[vdW-DF-cx] ScInO3 [C2/m]: volume = 12.8 Å³ per atom
[HSE] TaLiS2 [P6_3/mmc]: calculated E_g^dir = 1.258 eV
[SevenNet-0 (machine-learned potential)] PbMgZr2O6 [R3m] (remark: without LO-TO splitting): highest Γ-point phonon frequency = 784 cm⁻¹
[GGA-PBEsol] stannite-type Cu2CdSiTe4, at 2 GPa: lowest zone-centre optic mode frequency (negative when imaginary) = 37.29 cm⁻¹
[GGA-PBEsol] MgS2 [P63/mmc]: calculated E_g^dir = 1.006 eV
[SCAN] In2SeS [P6_3mc], at 4 GPa: calculated E_gap = 1.10 eV
[rev-vdW-DF2] Sn5O6 [P2_1/c], +1.2% uniaxial strain along [001]: unit-cell parameter a = 13.73 Å, unit-cell edge length b = 4.876 Å, length of lattice vector c = 5.915 Å, ρ_calc = 5.789 g/cm³, average distance from each atom to its closest neighbor = 2.096 Å, minimum first-shell distance around O = 2.094 Å
[DFT-LDA] Ge4P2BrCl, nanosheet, +1.5% uniaxial strain in its plane, at right angles to a shortest lattice vector (remark: doubtful): VBM depth below vacuum = 5.64 eV
[rev-vdW-DF2] NbW3Se8 [Pmm2]: unit-cell parameter a = 3.341 Å, unit-cell edge length b = 12.94 Å, length of lattice vector c = 5.786 Å, ρ_calc = 8.469 g/cm³, average distance from each atom to its closest neighbor = 2.553 Å
[GGA-PBEsol] KRbAu2 [Fm-3m]: ΔE_f = -0.02 eV atom⁻¹
[r²SCAN] tetragonal BaTiO3 [P4mm]: calculated E_g^dir = 2.646 eV [experiment: smallest direct gap = 3.05 eV (tetragonal, single crystal, 298 K, from k^2 extrapolation, optical absorption edge)]
[GGA-PBE] Au2O2Se [I4/mmm], on the lattice of Bi2O2Se (remark: doubtful): average DOS within approximately ±0.2 eV of the Fermi level = 0.592 states/eV per atom
[GGA-PBE] Ca3Ni7Si4 [Pnnm]: ΔE_f = -0.41 eV atom⁻¹
[GGA-PBE] Sn3GeSi2 [P3m1], +1% biaxial strain in the (10-10) plane, other dimensions held: average distance from each atom to its closest neighbor = 2.586 Å, minimum first-shell distance around Sn = 2.651 Å, longest Sn bond length in the first coordination shell = 2.895 Å
[r²SCAN] CuI2 [P4/mmm] (remark: doubtful): average DOS within approximately ±0.2 eV of the Fermi level = 0.509 states/eV per atom
[r²SCAN] Sb2S3, nanosheet: VBM depth below vacuum = 6.05 eV